Calculated properties

HSE06 run on 4H-SiC (P63mc, hexagonal), complex formed by a vanadium substitutional on silicon and a carbon interstitial, 4H polytype, charge 0, spin 1/2, on the quasi-cubic site of Si, about Cs symmetry, nucleus: V with 5 C at 1.87 to 2.04 Å, part of the defect and with the most spin (remark: transition-metal guests' couplings missed their lab check; the orbital term is left out, and may be large) finished: smallest-magnitude principal value of the ⁵¹V hyperfine tensor = 4.32 MHz, middle ⁵¹V HFC tensor eigenvalue (sorted by absolute value) = -7.41 MHz, A(⁵¹V) principal value (largest in magnitude) = -187 MHz, core-polarization contribution to the isotropic ⁵¹V hyperfine coupling constant = -195 MHz